scandium titanium nitride (ScTi2N3) (space group No. 71) by BLYP (remark: doubtful: it includes the strain energy of another functional's geometry) => enthalpy of mixing ΔH_mix from the Fm-3m end members TiN and ScN 9.289 meV atom⁻¹
(010)-oriented Ag4SeTe surface (space group No. 7), 4.3 Å slab by HSE06@PBE => calculated band gap 2.0 eV
MgGeN2 (space group R-3m) by DFT (PBEsol) => lattice constant a 2.965 Å, unit-cell edge length c 14.93 Å, density 5.476 g/cc, mean nearest-neighbour distance 2.080 Å, minimum atomic pair distance r_min 2.041 Å [experiment: MgGeN2 (Pna21): density 4.41 g/cm³ (X-ray density, X-ray powder diffraction)]
Pb2TeS (space group No. 166), Se_S defect, 25% selenium-substituted, -1.5% equibiaxial strain in (0001) ∥ cubic {111} by DFT (PBE) => calculated maximum gap around the Fermi energy 0.346 eV, calculated energy separation between the highest filled and lowest empty states 0.346 eV
α-Ge3N4, C_N defect (site 3 of 4), 1 out of 16 by MACE-MPA-0 (machine-learned potential) => ΔE_sub 2.2 eV
gallium arsenide (GaAs) by r2SCAN meta-GGA (remark: doubtful: it includes the strain energy of another functional's geometry) => enthalpy of formation -0.5 eV/atom [experiment: formation enthalpy -17 kcal/mol, or -0.369 eV/atom (298 K)]
hexagonal GeO2 by r2SCAN meta-GGA => calculated band gap 3.8 eV [experiment: band gap 6.6 eV (hexagonal, quartz type)]
Sn3S3TeSe2, sheet by HSE03 (remark: doubtful) => EA 5.5 eV